DFT results

Crystal, Space group, Method, Result
SrMgSb2, "P4/nmm, No. 129", r2SCAN+rVV10, partial DOS of Sr 4d states at EF per eV and Sr atom 0.25; partial DOS of Sb 5s states at EF per eV and Sb atom 0.014; partial DOS of Sb 5p states at EF per eV and Sb atom 0.21
Y6Si2Se3S, C2/m, r2SCAN, partial DOS of Y 4d states at EF per eV and Y atom 0.47; partial DOS of Si 3p states at EF per eV and Si atom 0.11; partial DOS of Se 4p states at EF per eV and Se atom 0.064; partial DOS of S 3p states at EF per eV and S atom 0.049
Y3IrPdAgIn3, "P-6, No. 174", r2SCAN, DOS(EF) (with SOC) 0.51 per eV per atom
ZrFe4Zn, "F-43m, No. 216", r2SCAN, unscreened free-carrier plasma energy ħω_p 3.49 eV; lowest plasmon frequency 15.57 eV; negative of the ratio of the real to the imaginary part of the permittivity at 633 nm 0.02; αs (opaque sample) 39 %; VLT (10 nm film) 21 %; average interband ε₂ between 800 and 2500 nm 53